DFT results

α-cristobalite SiO2(101) surface with 4.9 single silanol groups per nm², C atom (in C4H9Cl2HfO; bonded to 3 H and C; one of 3 alike) of the adsorbed product of the step O-HfCl3* + tBuOH → O-HfCl2(OtBu)* + HCl (earlier: HfCl4 binds at O-H and loses Cl as HCl), adsorption density 0.61 nm⁻²; PBEsol ΔSCF on r²SCAN+rVV10 geometries (remark: not checked against measurements; the product may have lower forms); core-level C 1s binding-energy shift (relative to C bonded to 3 H and C in gaseous tBuOH) -0.32 eV
clean Co(0001), C atom (in C6H5S; bonded to 2 C and S, and to Co of the surface) of reacted PhSH (split into C6H5S (on Co) and H (on Co)), adsorption density 1.19 nm⁻²; RPBE ΔSCF on r²SCAN+rVV10 geometries (remark: not checked against measurements; other products may be lower); core-level C 1s binding-energy shift (relative to C bonded to 2 C and S in gaseous PhSH, after adding the adsorbate-free surface's work function) -1.61 eV
clean Ru(0001), C atom (bonded to 2 H, C and Si) of intact adsorbed Si(nPr)Cl3, adsorption density 0.99 nm⁻²; PBEsol ΔSCF on r²SCAN+rVV10 geometries (remark: not checked against measurements; at best metastable, as a reacted form is lower); core-level C 1s binding-energy shift (relative to C bonded to 2 H, C and Si in gaseous Si(nPr)Cl3, after adding the adsorbate-free surface's work function) -1.02 eV
clean Rh(111), C atom (bonded to H, 2 C and Zr; one of 5 alike) of intact adsorbed ZrCp(NMe2)3, adsorption density 1.01 nm⁻²; PBEsol ΔSCF on r²SCAN+rVV10 geometries (remark: not checked against measurements; the hole is probably overscreened in this small cell; a charge-transfer final state, so the main line may lie higher); core-level C 1s binding-energy shift (relative to C bonded to H, 2 C and Zr in gaseous ZrCp(NMe2)3, after adding the adsorbate-free surface's work function) 0.37 eV
hydroxylated m-HfO2(-111) slab with 2.3 singly coordinated and 2.3 bridge-bonded OH groups per nm² of surface, C atom (in C2H6HfN; bonded to 3 H and N; one of 2 alike) of the adsorbed product of the step O-H* + (O)2Hf(NMe2)2* → (O)3Hf(NMe2)* + HNMe2 (earlier: Hf(NMe2)4 binds at O-H and loses NMe2 as HNMe2, then the grafted group loses NMe2 as HNMe2 to another O-H), adsorption density 0.76 nm⁻²; HSE06 ΔSCF on r²SCAN+rVV10 geometries (remark: not checked against measurements; the product may have lower forms); C 1s ΔBE (ref.: C bound to 3 H and 1 N in gaseous Hf[N(CH3)2]4) -0.51 eV
cubic diamond (C), As on a lattice site (As_C), charge +1, atom: C with 3 C at 1.52 Å and 1 As at 1.77 Å, 1.8 Å from the defect; HSE06 ΔSCF on r²SCAN geometries (remark: such values missed their lab check); C 1s core-level binding energy shift from the defect-free crystal 0.74 eV
amorphous Al2O3 with 7.2 OH groups/nm², C atom (bonded to O and Co; one of 2 alike) of intact adsorbed CoCp(CO)2, adsorption density 0.90 nm⁻²; r²SCAN ΔSCF on r²SCAN+rVV10 geometries (remark: not checked against measurements; one small patch, and a learned potential made the glass; the surface is metastable, as it has a lower form); core-level C 1s binding-energy shift (relative to C bonded to O and Co in gaseous CoCp(CO)2) 0.10 eV; initial-state part of the C 1s shift (relative to C bonded to O and Co in gaseous CoCp(CO)2) 0.80 eV; final-state (screening) part of the C 1s shift (relative to C bonded to O and Co in gaseous CoCp(CO)2) -0.70 eV
amorphous InGaZnO4 with 6.9 OH per nm², C atom (bonded to 3 H and N; one of 4 alike) of intact adsorbed SiMe2(NMe2)2, coverage 0.86 per nm²; PBEsol ΔSCF on r²SCAN+rVV10 geometries (remark: not checked against measurements; one small patch, and a learned potential made the glass; the surface is metastable, as it has a lower form; a bond of the surface opens); carbon 1s core-level shift (CLS) vs. the C atom with 3 H and one N as nearest neighbours in the free SiMe2(NMe2)2 molecule -0.57 eV
clean Mo(110), C atom (in C10H14CuO4; bonded to O and 2 C, and to Mo of the surface; one of 2 alike) of the adsorbed product of the step Cu(acac)2 → Cu(acac)* + acac*, adsorption density 0.89 nm⁻²; RPBE ΔSCF on r²SCAN+rVV10 geometries (remark: not checked against measurements; the product may have lower forms); EB(C 1s) + Φ(adsorbate-free surface) − EB(C 1s of C bonded to 4 H in gas-phase CH4) -0.47 eV
O-covered Ir(111) (0.25 ML, fcc sites, 2×2), C atom (bonded to 3 H and C; one of 3 alike) of intact adsorbed GaEt3, adsorption density 0.98 nm⁻²; r²SCAN ΔSCF on r²SCAN+rVV10 geometries (remark: not checked against measurements; at best metastable, as a reacted form is lower); C 1s binding energy shift relative to C bonded to 3 H and C in gas-phase triethylgallium, after adding the work function of the adsorbate-free surface -1.26 eV; initial-state part of the C 1s shift (relative to C bonded to 3 H and C in gaseous GaEt3, after adding the adsorbate-free surface's work function) 1.51 eV; final-state (screening) part of the C 1s shift (relative to C bonded to 3 H and C in gaseous GaEt3, after adding the adsorbate-free surface's work function) -2.77 eV
clean CoSi2(111) with the surface stacking sequence Si/Co/Si, C atom (bonded to H and 2 C, and to Co of the surface) of intact adsorbed hexafluoroacetylacetone (enol), adsorption density 0.91 nm⁻²; RPBE ΔSCF on r²SCAN+rVV10 geometries (remark: not checked against measurements); core-level C 1s binding-energy shift (relative to C bonded to H and 2 C in gaseous Hhfac, after adding the adsorbate-free surface's work function) -2.22 eV
(111) facet of In2O3 in the bixbyite structure, hydroxylated to 3.4 bridging OH per nm², C atom (in C2H5S; bonded to 3 H and C) of reacted EtSH (split into C2H5S (on In) and H (on O)), adsorption density 0.56 nm⁻²; PBEsol ΔSCF on r²SCAN+rVV10 geometries (remark: not checked against measurements; other products may be lower); shift in carbon 1s binding energy from that of C bonded to 3 H and C in ethyl mercaptan vapor -1.56 eV